BaRuSnTc$_{2}$Zr$_{4}$ [P4/nmm] | r2SCAN | calculated band gap 0.00 eV
Ac$_{8}$O$_{24}$Sc$_{7}$Y [P$\bar{1}$] | r2SCAN | volume 14.2 Å³/atom
O$_{4}$PtZn$_{2}$ [Cm], ion: O, by: vacancy, directions: 1 | r2SCAN (on a learned potential's structures, which DFT didn't relax again where its forces were small, with any size correction from that potential's own relaxations) (remark: here with no correction for the supercell's size) | migration barrier for O by vacancies along the easiest path 2.66 eV
Hf10Ge4Si8SbTe [Pmm2] | r2SCAN | shear modulus 84 GPa | Young's modulus 207 GPa